## gaseous Co(allyl)(CO)2, name: (allyl)dicarbonylcobalt
binary-encounter-Bethe (BEB) theory on Hartree-Fock orbitals with an ωB97M-V threshold results
remark: not checked against measurements; its ionization threshold is unsure; Hartree-Fock's electronic state may differ from DFT's
electron-impact TICS at 50 eV: 14.0 Å²
electron-impact TICS at 70 eV: 15.5 Å²
electron-impact TICS at 100 eV: 15.7 Å²
electron-impact TICS at 200 eV: 13.4 Å²
electron-impact TICS at 500 eV: 8.46 Å²
electron-impact TICS at 1000 eV: 5.31 Å²

## neutral Zn atom interacting with a neutral I atom in vacuum, lowest state identified, spin-unrestricted SCF
scalar-relativistic r²SCAN results
⟨S²⟩ at 0.7 Å: 0.76
⟨S²⟩ at 0.8 Å: 0.75
⟨S²⟩ at 0.9 Å: 0.75
⟨S²⟩ at 1 Å: 0.75
⟨S²⟩ at 1.1 Å: 0.75
⟨S²⟩ at 1.2 Å: 0.75

## hafnon (hafnium orthosilicate), complex formed by H at an interstitial site and a F dopant on an O site, charge 0, C1 symmetry, local vibrational mode: the 3rd highest of 4, mostly of atoms other than the defect's H and F, in a phonon gap
DFT-r2SCAN results
remark: its lab check passed, but had no case like this
vibrational frequency in the harmonic approximation: 854 cm⁻¹
ω_harm (96-site cell, 1 k-point): 852 cm⁻¹
ω_harm (defect H → D): 845 cm⁻¹

## benzene adsorbed on α-cristobalite SiO2(101) with 2.4 OSiMe3 and 2.4 OH per nm², adsorbed as the whole molecule, 0.61 per square nanometre
RPBE-D3//r²SCAN+rVV10 results
remark: not checked against measurements; one of several forms of this termination
electronic adsorption energy ΔE_ads, exothermic negative: -0.50 eV

## reaction Ru(EtCp)(dmpd)* → Ru(CH3C(CH)CHC(CH2)CH3)(EtCp)* + H* on Ru(0001) precovered with 5.0 O per nm², 1.59 nm² cell, dmpd: 2,4-dimethylpentadienyl
rev-vdW-DF2 results
remark: this method missed its lab check on clean surfaces' barriers
activation energy from the adsorbed reactant: 0.60 eV
change in transition-state energy from the clean surface, with both energies relative to the gas: 0.16 eV

## amorphous In-Zn oxide (In:Zn = 1:5), O atom (of a hydroxyl; neighbours Zn at 1.99 Å (which has 4 O), Zn at 2.00 Å (4 O), Zn at 2.08 Å (4 O); H at 0.977 Å; 0.98 Å from the defect) at interstitial H (charge +1; as a hydroxyl; nearest metals Zn at 2.5 Å, Zn at 2.5 Å, Zn at 2.5 Å, Zn at 2.6 Å and Zn at 2.7 Å)
LAK on r²SCAN geometries results
remark: such values missed their lab check; a learned potential made the glass
¹⁷O NMR quadrupolar coupling parameter C_Q: -5.89 MHz
quadrupole asymmetry parameter η: 0.25

## clean W(110), MoCl5 adsorbed on a full inhibitor layer of ethanol (bound by EtOH → C2H5O* + ½ H2; 6.7 per nm²), 1.48 nm² of surface per supercell
transition-state theory on r²SCAN+rVV10 results
remark: not checked against measurements; each molecule is taken to wait as the bound ion; the adsorbed precursor is ionized, so this holds only at about one per cell; with estimated vibrations
molecular desorption activation energy from the local Arrhenius slope at 400 °C: 2.00 eV
log10 of the pre-exponential factor for molecular desorption in s⁻¹ at 400 °C: 16.8
log10(k_des/s⁻¹) for molecular desorption at 250 °C: -2.5
log10(k_des/s⁻¹) for molecular desorption at 400 °C: 1.9
log10(k_des/s⁻¹) for molecular desorption at 550 °C: 4.6

## CoCl2(10-14), reaction Co* + 2 Cl* + 2 Hhfac(g) → Co vacancy + Co(hfac)2(g) + 2 HCl(g) at a top Co atom (originally bonded to 5 Cl), periodic surface cell, 1.49 nm² in area
HSE06-D3(BJ)//r²SCAN+rVV10 results
remark: r2SCAN+rVV10 missed its lab check on which materials etch; another spin state is close in energy
ΔE_rxn per atom removed (overall reaction): 2.33 eV

## gas-phase ion-pair formation e⁻ + AlBr3(OMe2) → AlBr3⁻ + Me2O⁺ + e⁻
r²SCAN-D4//ωB97X-D3(BJ) results
remark: not checked against measurements
thermodynamic threshold energy at 0 K: 9.12 eV

## fourth intermediate in the aqueous cleavage of the Si-N bond of Si(NH2)2F-NHSiH3 (a cluster model of silicon nitride) by HF2⁻, 1 further explicit water, etchant at 1 mol/L, associative path; at this point: adduct
ωB97M-V/SMD//B3LYP-D4 results
Si-N Wiberg bond order (bond to the leaving group): 0.42
central Si atomic charge (IAO): 1.87 e
q_IAO(leaving N): -0.97 e

## amorphous Al2O3 film surface with an areal OH density of 7.2/nm², reaction [C5H7O2]* + Mo(NMe2)4 → NMe2* + [C5H7O2]Mo(NMe2)3* (Mo(NMe2)4 = tetrakis(dimethylamido)molybdenum) at a full inhibitor layer of acetylacetone (enol) (bound by Hacac + OH* → C5H7O2* + H2O; 3.6 per nm²), less one molecule per cell,, surface cell area 1.11 nm², p = 10 Pa
transition-state theory on r²SCAN+rVV10 results
remark: not checked against measurements; a higher saddle may lie on the way; an unconfirmed saddle; one patch of a glass that a learned potential made; the product can fall back, so it assumes a further step that takes 1 s; the slab has a lower form; with estimated vibrations
log10 of net reaction events per site per second at 150 °C, disregarding competing reactions: -28.8
log10 of net reaction events per site per second at 250 °C, disregarding competing reactions: -25.4
log10 of net reaction events per site per second at 350 °C, disregarding competing reactions: -24.3

## gas-phase dissociative electron attachment e⁻ + SiMe2(OMe) → SiMe2 + OCH3⁻
r²SCAN-D4//ωB97X-D3(BJ) results
remark: not checked against measurements
thermodynamic threshold energy at 0 K: 2.46 eV

## Si3N4 (amorphous, 4.3 NH2 + 4.3 NH per nm²), C atom (in C6MoO6; bonded to O and Mo, and to N of the surface) of reacted Mo(CO)6 (turned into C6H2MoNO6 (with NH2 from the slab, on Si)), coverage 0.86 × 10¹⁴ cm⁻²
r²SCAN ΔSCF on r²SCAN+rVV10 geometries results
remark: its lab check passed, but had no case like this; one small patch, and a learned potential made the glass; the surface is metastable, as it has a lower form; other products may be lower; less sure, as electrons probably drifted into a level that the hole pulls down
C 1s binding energy (referenced to the vacuum level of the adsorbate-free surface, calibrated to one measured line): 291.02 eV

## palladium(II) selenide (P42/m), r2SCAN-relaxed structure
r²SCAN + Boltzmann transport with a constant mean free path results
remark: this method missed its lab check; its Fermi surface is small, so slight doping could change this greatly; it has a gap, or nearly one, in some functional, so may be no metal; the bands' parts of the mean Hall coefficient nearly cancel, so unequal scattering could change even its sign
1/(e·abs(mean RH)) at 295 K: 0.268 ×10²² cm⁻³
Hall mobility at 295 K normalized to a 1 nm mean free path: 0.510 cm²/(V s)

## wurtzite GaN (P63mc), Ag on Ga's site, charge -2
HSE06 (partly with r²SCAN force constants) + T-matrix results
remark: not checked against measurements; the defect's scattering is probably a little low; a weak resonance can come from the cell's size
frequency of resonant phonon scattering: 2.3 THz

## a 4-atom Zn cluster on bare monoclinic HfO2(-111), lowest flat-lying form
r²SCAN+rVV10 results
minimum Zn–Zn distance within the cluster: 2.41 Å
shortest distance to a surface O atom: 1.94 Å
net atomic charge summed over the cluster, Bader method: 0.35 e
net Hirshfeld spin moment of the cluster: 0.0 Bohr magnetons
binding energy of the cluster to the surface, relative to the free cluster in the same frozen geometry (positive if bound): 2.98 eV